crystal	case	functional	remark	result
D011 Al$_{3}$Ni	-	TASK	not checked against measurements	ρ₀λ product along a (constant mean free path approximation) 18.8 ×10⁻¹⁶ Ω m²; ρλ along the b axis at constant λ 13.2 ×10⁻¹⁶ Ω m²; ρλ along the c axis at constant λ 16.7 ×10⁻¹⁶ Ω m²; direction-averaged ρ₀λ product (constant mean free path approximation) 15.9 ×10⁻¹⁶ Ω m²
isolated neutral Zn–Pt atom pair	lowest electronic state obtained, classical binary collision, repulsive part of the potential only, platinum on zinc at rest, incident energy in the lab frame	scalar-relativistic r2SCAN	not checked against measurements	S$_{n}$ at 398 eV 676 eV Å²; S$_{n}$ at 1195 eV 1310 eV Å²; S$_{n}$ at 3984 eV 2490 eV Å²; S$_{n}$ at 11952 eV 4210 eV Å²
a free-standing (010) film of 6 cation layers cut from polar orthorhombic (Pca21) ZrO2	polar axis c, with 1 × (O replaced by 2 Cl) on each face per 27 Å² cell	r2SCAN+rVV10	not checked against measurements	average cation Bader charge in cation layer 1 from the surface (averaged over both surfaces) 2.58 e; average cation Bader charge in cation layer 2 from the surface (averaged over both surfaces) 2.68 e; average cation Bader charge in cation layer 3 from the surface (averaged over both surfaces) 2.68 e
the gas-phase dissociation Ga(allyl)3 → Ga(allyl)2 + allyl	-	ωB97M-V//ωB97X-D3(BJ)	not checked against measurements	dissociation energy at 0 K 2.45 eV
thermal ALD of Mo3Si on Si-terminated Mo3Si(110) from Mo((CH3)3CN)2(N(CH3)2)2, then SiH2I2	doses: 10 Pa for 2 s then 100 Pa for 10 s, with 5 s purges	a mean-field microkinetic model on rev-vdW-DF2 (worse than guessing on published processes)	this model missed its lab check; growth from the precursor alone may be false; the model has no sink for the precursor's carbon, so any that stays limits growth; some by-products' volatility is assumed; saturation is unsure, as dense layers rebuild the surface; by-products leave only because the model's crowding weakens their binding; unlimited, CVD-like growth from an endless supply of gas, off the film's composition, with solid Si3N4 favoured; the precursor alone deposits more if its residues can form a compound	net Mo atom uptake per ALD cycle at 300 °C 3.3 atoms/nm²; net Si atom uptake per ALD cycle at 300 °C 6.6 atoms/nm²
Al on In's site near the interface of amorphous HfO2 on amorphous In3GaZn2O8	3.3 Å into the amorphous In3GaZn2O8 from interface 1	TASK	one site in one model; one charge is only metastable; the glass itself may hold the carrier; includes a wider rearrangement of the stack; the same calculation in HSE06 missed its lab check	Fermi level above the amorphous In$_{3}$GaZn$_{2}$O$_{8}$ VBM at which charge states +2 and +1 have equal formation energy -0.02 eV; Fermi level above the amorphous In$_{3}$GaZn$_{2}$O$_{8}$ VBM at which charge states +2 and 0 have equal formation energy -0.43 eV
zinc-blende gallium arsenide	O in an interstitial position, minimum-energy geometry along the jump path	HSE06	the same calculation in r2SCAN missed its lab check	V$_{rel}$ (q = 0) 13.5 Å^3
amorphous HfO$_{2}$ layer between (001)-oriented TiN electrodes	Hf atom (bonded to 6 O at 1.99 to 2.33 Å and 1 N at 2.42 Å; 2.6 Å into the amorphous HfO2 from the electrode's outer plane) in a stack	LAK ΔSCF on r2SCAN geometries	atoms' shifts narrowly missed their lab check; one small model of the interface; the stack has a lower, rebuilt form; a final state screened by an electron from the metal, up to 1 eV under the poorly screened one; the oxide's binding energies are probably too high	E$_{B}$^F(Hf 4f, solid) − E$_{B}$^V(Hf 4f, HfF$_{4}$ gas) -7.84 eV
isolated neutral Ge–Hg atom pair	lowest-energy state found, with respect to the isolated atoms	scalar-relativistic CCSD(T)	not checked against measurements	interaction potential at an internuclear distance of 1.5 Å 22.15 eV; interaction potential at an internuclear distance of 1.6 Å 14.08 eV; interaction potential at an internuclear distance of 1.8 Å 5.430 eV; interaction potential at an internuclear distance of 2 Å 1.770 eV; interaction potential at an internuclear distance of 2.2 Å 0.258 eV; interaction potential at an internuclear distance of 2.4 Å -0.275 eV
adsorbed CH$_{3}$CHCH$_{3}$ on Si–Ti-terminated C54-TiSi$_{2}$(131) (lattice constants ordered a < b < c)	-	rev-vdW-DF2	-	shortest C-Ti distance (adsorbate C, surface Ti) 2.56 Å; shortest C-Si distance (adsorbate C, surface Si) 1.97 Å; internal C-C bond length of the adsorbate 1.53 Å
β-silicon nitride	S incorporated on the N sublattice, at the N site with 3 Si neighbors (average distance 1.74 Å), spin moment 0 μB in the -1 charge state and 1 μB in the -2 charge state, with the -1 charge state in a metastable structure	HSE06	it has rearranged away from the named sites; one charge is never the lowest (negative U); such barriers missed their lab check, and real ones can be far lower	Marcus barrier height for electron trapping at the defect with charge -1 0.01 eV; non-radiative hole-capture barrier by Marcus theory, starting from charge state -2 2.07 eV
gas-phase dissociation NbCl4(SMe)⁻ → NbCl3(SMe) + Cl⁻	-	ωB97M-V//ωB97X-D3(BJ)	not checked against measurements	ΔE$_{diss}$(0 K) 2.46 eV